Computed values

## LaRu₂SiAs (I4mm), at a pressure of 4 GPa
DFT-r2SCAN results
volume change: -2.937 %

## CsRbInGaO4 (I-4), at 9 GPa
DFT-r2SCAN results
volume change: -12.36 %

## ordered Mg₀.₅Zn₀.₅Se (P3m1), at a pressure of 4.5 GPa
DFT-r2SCAN results
volume change: -6.658 %

## Ba₂CoAgC (P4/mmm), at a pressure of 6 GPa
DFT-r2SCAN results
volume change: -9.125 %

## Hg2Zn3Se4Te (R3m), at 8 GPa
DFT-r2SCAN results
volume change: -10.75 %

## CdI2-type HfSe₂, at a pressure of 1 GPa
r2SCAN+D3(BJ) results
volume change: -2.943 %

## PdNi₂InSb (P3m1), at a pressure of 5 GPa
DFT-r2SCAN results
volume change: -3.366 %

## ordered AlAs₀.₂Sb₀.₈ (I4̄), at a pressure of 0.5 GPa
DFT-r2SCAN results
volume change: -0.825 %

## LaMgNi₂Ga₂ (P3̄m1), at a pressure of 9 GPa
DFT-r2SCAN results
volume change: -8.159 %

## Ag₂ZnPbTe₄ (I4̄2m), at a pressure of 1 GPa
DFT-r2SCAN results
volume change: -2.244 %

## InGa₂B₂As₅ (R3m), at a pressure of 3 GPa
DFT-r2SCAN results
volume change: -3.428 %

## V₅Mo₂ (I4/mmm), at a pressure of 10 GPa
DFT-r2SCAN results
volume change: -4.185 %